Within DFT-r2SCAN, Mn3Fe2Si3 (space group P63/mcm) is found to have a bulk modulus K of 161 GPa.

cubic Pt2HfCa (space group No. 225) was studied in DFT-r2SCAN, where its bulk modulus K equals 137 GPa.

The (001) surface of La4Sn2O (space group I4/mmm) was studied in DFT-r2SCAN, where its surface energy per unit area equals 0.50 J/m^2.

Within r²SCAN+U, monoclinic V4NiCuO12 (space group No. 5) is found to have a thermal-conductivity-weighted median phonon mean free path Λ_50 at 300 K (Boltzmann transport, r2SCAN with Hubbard U) of 7.3 nm and a 4-phonon to total scattering rate ratio τ_4ph⁻¹/τ_tot⁻¹ for heat-carrying modes (phonon BTE, r2SCAN+U, 300 K) of 23.3 %.

Within DFT-r2SCAN, tetragonal GaNiNb4 (space group No. 124) is found to have a bulk modulus K of 186 GPa.

Within r²SCAN+rVV10, a (110) slab of cubic PdOsSc2 (space group No. 225) is found to have a surface energy per unit area of 2.15 J/m^2.

tetragonal Zn2SiTe4 (space group No. 121) was studied in G₀W₀@r²SCAN (with r²SCAN's spin-orbit coupling added), where its theoretical G0W0+SOC direct band gap equals 2.61 eV and its lowest direct bandgap relative to the fundamental bandgap (one-shot GW with spin-orbit interaction) equals 0.53 eV.

Within DFT-r2SCAN, triclinic Ta4InBi3O16 (space group No. 1) is found to have a theoretical density of 9.06 g/cc, an energy above the convex hull of competing phases of 29 meV atom⁻¹ and a cohesive energy of 6.05 eV atom⁻¹.

monoclinic FeCuO3 (space group No. 12) was studied in r²SCAN+U, where its maximum local magnetic moment equals 3.84 μB, its net magnetization equals 0.00 T and its FM stabilisation energy against the most favourable competing order equals -46 meV per magnetic atom.

Within r²SCAN+D4, monoclinic C2Cl4F2 (space group No. 12) is found to have a formation enthalpy of -0.77 eV atom⁻¹.

Within DFT-r2SCAN, Ta3FeRu2 (space group Cmmm) is found to have a modulus of rigidity (G) of 87 GPa and a Young's modulus of 234 GPa.

Within DFT-r2SCAN, Cu3Sc3Te8 (space group R-3m) is found to have a theoretical bandgap energy of 0.00 eV.

monoclinic Co7Fe3 (space group No. 12) was studied in r²SCAN, with independent particles, where its imaginary part of the film's refractive index at 365 nm equals 3.43 and its index of refraction of the film at 365 nm equals 2.65.

rhombohedral Bi2SrTe4 (space group No. 166) was studied in AMSET without the carriers' screening of phonons (r²SCAN's bands fitted to HSE06's, with spin-orbit coupling), where its fraction of electron scattering due to polar phonons in the pure crystal at 600 K equals 96 %, its thermoelectric power factor (PF) anisotropy ratio, best/worst axis, with electron doping optimised for the best axis (AMSET, T = 600 K) equals 14.5, its AMSET-calculated best-axis power factor (PF) at 600 K, maximized over electron concentration equals 5.2 μW/(cm K²), its σ (AMSET, n_e = 10¹⁹ cm⁻³, T = 600 K) equals 176 S/cm and its electron mobility at n = 10¹⁹ cm⁻³ and 600 K (AMSET) equals 91 cm²/(V s).

CoPt3O6 (space group Cmmm) (temperature: 300, mass of: O, mass: 64.0) was studied in Boltzmann equation in the hybrid HSE06, with O's mass set to 64, where its average fractional linewidth Γ/ω at T = 300 K from the HSE06 phonon BTE with a fictitious mass for one atomic species equals 0.76 %, its relative coherence contribution to the lattice thermal conductivity at 300 K (BTE, HSE06, mass of one element modified) equals 1.16 %, its Γ_4ph/Γ_total of heat-carrying modes (300 K, BTE, HSE06, modified mass for one element) equals 9.7 % and its phonon mean free path at 50% cumulative lattice thermal conductivity at 300 K (BTE, HSE06, one element's mass changed) equals 56.5 nm.

Within DFT-r2SCAN, tetragonal Zn3Mg2SeS4 (space group No. 119) is found to have a high-frequency dielectric constant ε_∞ of 4.81, a min. optical phonon freq. (Γ point) of 60 cm-1 and a highest zone-centre vibrational frequency including the LO shift of 406 cm-1.